When a surface Hf atom (bonded to 6 O, and to O of the adsorbate; 1.8 Å below the adsorbate-free surface's top heavy atom) beside intact adsorbed CF3COOH on monoclinic HfO2(-111) hydroxylated to 2.3 bridged and 2.3 terminal OH groups/nm² (coverage = 0.76/nm2) is calculated with PBEsol ΔSCF on r²SCAN+rVV10 geometries (remark: its lab check passed, but had no case like this; its calibration, in a metal, may not carry over; at best metastable, as a reacted form is lower; a bond of the surface opens; less sure for a transition metal in a compound), the Hf 4f7/2 XPS binding energy referred to the vacuum level of the surface before adsorption and calibrated to a single measured peak is 21.15 eV.